DFT results

crystal & space group & system & method & remark & result \\
\hline
CuHg$_2$GaSe$_4$ & I-42m, #121 & temperature: 300, mass of: Hg, mass: 65.4 & Boltzmann equation in r2SCAN+rVV10, with Hg's mass set to 65.4 & without scattering by electrons & b-direction κ$_{ph}$ at 300 K from the Peierls–Boltzmann equation at the r²SCAN level, with one element assigned a different atomic mass 1.34 W m⁻¹ K⁻¹; κ$_L$ along c at 300 K (r2SCAN BTE, mass of one atomic species changed) 1.05 W m⁻¹ K⁻¹ \\
BeTe & F-43m, #216 & temperature: 300 & Boltzmann equation in PET-MAD, on a structure that the potential relaxed and DFT didn't & - & average lattice thermal conductivity at 300 K from the Boltzmann transport equation with a machine-learned potential 74.67 W m⁻¹ K⁻¹; κ$_L$ along the highest-κ$_L$ direction (BTE, MLIP, 300 K) 74.67 W m⁻¹ K⁻¹; smallest principal value of the MLIP-based BTE lattice thermal conductivity tensor at 300 K 74.67 W m⁻¹ K⁻¹; ratio of maximum to minimum directional lattice thermal conductivity at 300 K from the Boltzmann transport equation with a machine learning interatomic potential 1.00; mean lattice contribution to the thermal conductivity at 300 K with all elements monoisotopic (Boltzmann equation, machine-learnt potential) 123.05 W m⁻¹ K⁻¹; MLIP-BTE average phonon linewidth normalized by frequency at 300 K 0.31 % \\
Tl$_2$SeS & Fmmm, #69 & - & HSE06+D3 & - & ΔE$_f$ -0.3 eV/atom \\
BiIrS & P2$_1$3, #198 & - & DD-r2SCANH with spin-orbit coupling & - & calculated bandgap energy 1.0 eV \\
K$_3$ScV$_2$O$_8$ & P-3m1, #164 & - & r²SCAN & - & wavenumber of the softest optical phonon 50 cm-1; width of the range with a negative dielectric constant within the 770–1250 cm⁻¹ window 53.8 cm-1 \\
Mg$_5$SeS$_4$ & I4/mmm, #139 & - & AMSET without the carriers' screening of phonons (r2SCAN's bands fitted to HSE06's, with spin-orbit coupling) & - & electron mobility at 900 K (AMSET) 12 cm²/Vs; peak n-type thermoelectric power factor S²σ at 900 K from AMSET 7.8 μW/(cm K²); S (AMSET, n$_e$ = 10¹⁹ cm⁻³, T = 900 K) -381 μV/K; maximum figure of merit zT under electron doping at 900 K using an assumed lattice thermal conductivity 0.45; AMSET-calculated n-type mobility at 900 K along the axis with the second-highest mobility 13 cm²/Vs; 1/τ$_{POP}$ (electrons, pure crystal, 900 K) 385.0 per ps \\
Hg2CdTeSe2 & I-4m2 & - & HSE06 & - & calculated smallest direct gap 0.23 eV \\
CeGa$_2$ & P6/mmm, #191 & - & r²SCAN & - & atomic volume 23 Å^3/atom \\